Crystal	Space group	Case	Functional	Result
Zr4BN3	Pm-3m	-	r2SCAN	bulk modulus 234 GPa
CaHf(BO3)2	R-3	-	r2SCAN	density 4.97 g/cm³; energy above competing phases -2 meV/atom; cohesive energy 6.98 eV/atom
Ca2CuAg	Amm2	-	r2SCAN+rVV10	net moment 0.00 μB per atom
YPtGa	Pnma	(210) slab	r2SCAN	surface energy 1.29 J/m²
Ag2Cd3Cl8	C2/m	-	r2SCAN+U, scaled to measurement	energy of Mn²⁺'s emission from r2SCAN+U 1.82 eV
MgTa2O6	P321	-	r2SCAN	shear modulus 114 GPa; Young's modulus 289 GPa
Y16Mo15O44(AsO4)	P-1	(010) surface	r2SCAN+U	surface energy 1.67 J/m²
LiAg3	Pm-3m	(111) surface	r2SCAN	surface energy 0.83 J/m²